brucite Mg(OH)2 [P-3m1, no. 164] by B3LYP (remark: the highest of several in any direction) → zone-center LO phonon frequency 3883 cm-1
sulvanite Cu3VS4 [P-43m, no. 215] by DFT-PBEsol (remark: the highest of several) → zone-center LO phonon frequency 457 cm-1
rhombohedral CrBr3 by PBE0 (remark: the highest of several in any direction) → zone-center LO phonon frequency 319 cm-1
pyrochlore La2Hf2O7 [Fd-3m] by r²SCAN+D4 (remark: the highest of several) → zone-center LO phonon frequency 650 cm-1
orthorhombic YFeO3 [Pnma, no. 62] by r²SCAN+D4 (remark: the highest of several in any direction; with HSE06's ε∞) → zone-center LO phonon frequency 694 cm-1
ZnAl2O4 spinel [Fd-3m, no. 227] by DFT-r2SCAN (remark: the highest of several) → zone-center LO phonon frequency 830 cm-1
trigonal rubidium zirconium fluoride (Rb2ZrF6) [P-3m1, no. 164] by r²SCANh (remark: the highest of several in any direction) → zone-center LO phonon frequency 589 cm-1
Li3NiCoMnO6 [C2] by DFT (LDA) (remark: the highest of several in any direction) → zone-center LO phonon frequency 626 cm-1
tetragonal BiOI [P4/nmm] by BLYP (remark: it relaxed far from the starting structure; the highest of several in any direction) → zone-center LO phonon frequency 443 cm-1
cubic perovskite BaZrO3 by PBE0 (remark: the highest of several) → zone-center LO phonon frequency 697 cm-1
orthorhombic Sb2Se3 [Pnma] by DFT (LDA) (remark: the highest of several in any direction) → zone-center LO phonon frequency 214 cm-1
2H-WSe2 [P63/mmc] by BLYP (remark: it relaxed far from the starting structure; the highest of several in any direction) → zone-center LO phonon frequency 281 cm-1